First-principles data

According to HSE06, Ba2CaAu (#38) has a calculated bandgap energy of 0.00 eV.